First-principles data

With r2SCAN, we obtain for the (001) surface of α-TiPt (9.6 Å slab) a D(E) averaged from about 0.2 eV below to about 0.2 eV above E_F of 0.984 states/eV per atom.
Calculations on a (111)-oriented slab of Fe1 Ni3 (thickness ~8 Å, Co replacing the outermost Ni atoms) with AM05 yield a D(E) averaged from about 0.2 eV below to about 0.2 eV above E_F of 1.010 states/eV per atom and a maximum spin magnetic moment on a single atom of 2.784 μB.
Calculations on a (100)-oriented slab of titanium monosilicide (thickness ~7 Å, Zr replacing the outermost Ti atoms) with LDA yield a D(E) averaged from about 0.2 eV below to about 0.2 eV above E_F of 0.589 states/eV per atom.
With r2SCAN, we obtain for the (111) surface of AuCu3-type YSn₃ (8.1 Å slab) a D(E) averaged from about 0.2 eV below to about 0.2 eV above E_F of 0.425 states/eV per atom.
Calculations on the (110) surface of Cu1 Ni1 S2 Se2 (space group P2/m) (5.8 Å slab) with PBE yield a D(E) averaged from about 0.2 eV below to about 0.2 eV above E_F of 0.599 states/eV per atom.
Calculations on a (111) film of NbIr3 (about 9 Å thick, with Rh for the outermost Ir) with PBE yield a D(E) averaged from about 0.2 eV below to about 0.2 eV above E_F of 0.900 states/eV per atom.
Calculations on the (11-20) surface of γ-MoC (space group P-6m2) (4.3 Å film) with r2SCAN yield a D(E) averaged from about 0.2 eV below to about 0.2 eV above E_F of 0.578 states/eV per atom.
Calculations on a (11-20)-oriented slab of palladium monotelluride (~10 Å thick) with LDA yield a D(E) averaged from about 0.2 eV below to about 0.2 eV above E_F of 0.588 states/eV per atom.